Within optB88-vdW//r²SCAN+rVV10, a full inhibitor layer of pyrrole (bound by pyrrole + OH* → C4H4N* + H2O) on amorphous HfO2 with 6.7×10¹⁴ OH/cm² (in-plane cell area 1.19 nm², areal density of 3.3 molecules/nm²) (remark: r2SCAN+rVV10 missed its lab check on layers' densities and losses; one patch of a glass that a learned potential made; the full layer is unfavourable at 200 °C and 100 Pa) is found to have a mean ΔE_rxn per molecule of 0.40 eV and a reaction energy of putting back the most weakly held molecule of 0.45 eV.